An O atom (of a hydroxyl; neighbours Zn at 1.99 Å (which has 4 O), Zn at 2.05 Å (4 O), In at 2.50 Å (4 O); H at 0.974 Å; 0.97 Å from the defect) at interstitial H (charge -1; as a hydroxyl; nearest metals Zn at 2.5 Å, Zn at 2.5 Å, In at 2.6 Å, Ga at 2.7 Å and Ga at 2.9 Å) in low-density a-InGaZnO4 (ρ = 5.53 g/cm³) was studied in LAK on r²SCAN geometries (remark: such values missed their lab check; a learned potential made the glass; metals trap two of the electrons, and in HSE06 such forms are almost never as stable as charge +1), where its nuclear quadrupole coupling constant C_Q of ¹⁷O equals -5.64 MHz and its EFG tensor asymmetry equals 0.30.